{"formula": "gaseous SiCl3(acac)⁻", "case": "doublet, anion of: (acetylacetonato)trichlorosilane", "xc": "ωB97X-D3(BJ)", "smallest ∠(Cl–Si–O) [degrees]": 87, "maximum Cl–Si–O valence angle [degrees]": 176, "angle between two Si–O bonds [degrees]": 96}